Simulation summary

* MnFe2CoPt4 in No. 123: r2SCAN V/N 14.0 Å3/atom
* SrMn2ScAsO3 in No. 107: r2SCAN V/N 15.1 Å3/atom
* BiScIrO6 in No. 149: r2SCAN+rVV10 V/N 12.8 Å3/atom
* LaNbV2Se5 in P1: r2SCAN+rVV10 V/N 21.3 Å3/atom
* Li2Sc3AsS4 in No. 166: r2SCAN V/N 19.9 Å3/atom
* Mn2CoGa2 in No. 139: r2SCAN V/N 13.3 Å3/atom
* LaAuRuO4 in No. 55: r2SCAN V/N 14.5 Å3/atom
* Zr2AlSb2 in No. 1: r2SCAN+rVV10 V/N 21.7 Å3/atom
* Cu4AuPO4 in No. 2: r2SCAN+rVV10 V/N 11.7 Å3/atom
* Ba3HfO5 in No. 129: r2SCAN V/N 21.2 Å3/atom
* NaNi3Al4O12 in Amm2: r2SCAN V/N 10.6 Å3/atom
* Ca3Se4 in No. 164: r2SCAN V/N 27.8 Å3/atom